Calculated properties

With PET-MAD, we obtain for a Sc3Cu4Ge4(121) slab (Immm) a MLIP transition-state energy for H2 dissociation on MLIP-relaxed structures of 0.31 eV, an E_ads(H2, molecular) (MLIP energies and geometries) of -0.23 eV and an E_ads(dissociated H2, adjacent fragments, MLIP//MLIP) of -0.89 eV.